formula; space group; case; method; remark; result
ScIBr; P2₁/m; sheet, 2 layers thick; rVV10; -; computed band gap 0.0 eV
Au₃Ag₃Al₂; P-62m; -; DFT (PBEsol); without LO-TO splitting; highest zone-center phonon 283 cm⁻¹
Fe₄CoPd₂Ni; P4/mmm; -; PBEsol+DMFT; -; "largest lasting moment of a d shell in the paramagnet 2.541 μB; largest instantaneous moment of a d shell 2.766 μB"
CaBe2Ge2-type YIr₂Si₂; -; neutral Ir antisite on the Y site, 30 atoms per supercell; DFT (PBEsol); -; "mean outward shift of the defect site's first shell of neighbours -0.036 Å; largest shift of a host atom 0.120 Å"
TiTa₂Ru₄Al; P4/mmm; -; DFT (r2SCAN); -; density of states within about 0.2 eV of the Fermi level 0.507 states/eV per atom
InBi; P63mc; (11-20) surface, 9.5 Å film; DFT (r2SCAN); -; surface energy 0.3 J/m²
Ti₅VN₃; Cmmm; S replacing N (site 4 of 4), substituted fraction x = 1/12; SOGGA11; -; density of states within about 0.4 eV of the Fermi level 0.624 states/eV per atom
CrIr2Rh; I4/mmm; -; hybrid DFT (HSE06); -; "density of states within about 0.4 eV of the Fermi level 0.762 states/eV per atom; spin polarisation near the Fermi level 9.61 %; largest spin moment on one atom 3.143 μB"